polar orthorhombic ZrO$_{2}$, Se substitutional on O ($\mathrm{Se_{O}}$), on the 4a site with 3 Zr + 1 O neighbours at a mean 2.23 Å by DFT-r2SCAN -> Bader charge of the Se atom (defect charge +4) 0.81 e, Bader charge of the Se atom (defect charge +2) -0.07 e, Bader charge of the Se atom (defect charge 0) -1.00 e